r2SCAN+D4 run on Pt2Te3 in R-3m finished: bulk modulus = 61 GPa
DFT-HSE06 run on Y3Si6N11 in P4bm finished: magnetic moment = 0.00 μB/atom
DFT-r2SCAN run on Co3Ge2S2 in R-3m finished: calculated energy band gap = 0.00 eV
DFT-r2SCAN run on LuAlO3 in P6_3/mmc finished: volumetric mass density = 7.35 g/cc, E_hull (compound itself excluded from the hull) = 83 meV/atom, atomisation energy per atom = 6.82 eV per atom; vs experiment: LuAlO3 (Pnma): density 8.4 g/cm³ (298 K, Ce-activated)
DFT-HSE06 run on NaZn6Al17Te32 in P-4 finished: magnetic moment = 0.00 μB/atom
DFT-r2SCAN run on CaLaNi4Si4 in Cmmm finished: bulk modulus = 115 GPa
DFT-r2SCAN run on KLaCo4Ge2As2 in P4/mmm finished: bulk modulus = 52 GPa
DFT-r2SCAN run on B23C18N23 in P-6m2 finished: volume per atom = 9.3 Å³/atom